Simulation summary

Task: estimate the r2SCAN meta-GGA result for SrY5In6 in Immm.
Answer: Im ε_inter at ħω = 0.5 eV 15, Im ε_inter at ħω = 0.75 eV 21, Im ε_inter at ħω = 1 eV 34, Im ε_inter at ħω = 1.25 eV 35, Im ε_inter at ħω = 1.5 eV 29 and Im ε_inter at ħω = 2 eV 25

Q: What does r2SCAN meta-GGA give for Mg₂GaGe in P2₁/m, #11?
A: The average interband ε₂ between 800 and 2500 nm is 7.9.

Task: estimate the r2SCAN+U result for Ba₃YTi₂O₈ in P-1, #2.
Answer: enthalpy of formation -3.34 eV per atom

Task: estimate the HSE06 hybrid DFT result for Sr₂La₂MgMnO₈ in P4/mmm, #123.
Answer: theoretical minimum direct band gap 1.58 eV